Computed values

We ran r²SCAN on a Ga atom (bonded to 4 O; 3.84 Å from the defect) at an O vacancy (charge 0; the missing O was bonded to 1 In and 2 Ga; nearest metals In at 1.6 Å, Ga at 1.6 Å, Ga at 2.5 Å, Ga at 3.3 Å and Ga at 3.6 Å) in a-InGaZnO4 at a low density of 4.75 g/cm³ (remark: such values missed their lab check; a learned potential made the glass; includes a lasting rearrangement of the glass) and found that its nuclear quadrupole coupling constant C_Q of ⁷¹Ga is -18.5 MHz and its η (EFG) is 0.32.